Simulation summary

formula  symmetry  system  method  remark  result
tetragonal AlZn2Rh4Zr  P4/mmm, No. 123  -  DFT-r2SCAN  -  TCR at 300 K 0.37 % per K; ρ(77 K) 1.3 μΩ·cm; resistivity of a 8 nm nanowire along the most favorable of the three axes at 300 K 17 μΩ·cm; current-weighted average electron MFP ⟨ℓ⟩ at 300 K 26 nm; Drude lifetime τD at T = 300 K 35 fs; Wiedemann–Franz electronic thermal conductivity at 300 K 84 W m⁻¹ K⁻¹
BaYAgSeS2  Cmcm  -  r2SCAN+rVV10 and r2SCAN  -  mean polar LO phonon energy 26 meV
CdAlIO6  P-31c  -  DFT-r2SCAN  without LO-TO splitting  highest optical phonon frequency at Γ 786 cm^-1
monoclinic FePTe  P2_1/c, No. 14  positive charge carriers (holes)  r2SCAN + spin-orbit coupling  The undoped crystal's own electrons and holes change the coefficient by 10 μV/K or more up to 10¹⁹ per cm³ at 900 K, and the second set's often at heavier doping and lower temperature too. Those values, of which some even have their sign reversed, hang on the gap, and on giving electrons and holes the same relaxation time. r2SCAN usually makes a gap too narrow  600 K Seebeck coefficient when doped to 1e+18 carriers per cubic centimeter 796 μV/K; 600 K Seebeck coefficient when doped to 1e+19 carriers per cubic centimeter 604 μV/K; 600 K Seebeck coefficient when doped to 1e+20 carriers per cubic centimeter 407 μV/K; 600 K Seebeck coefficient when doped to 1e+21 carriers per cubic centimeter 215 μV/K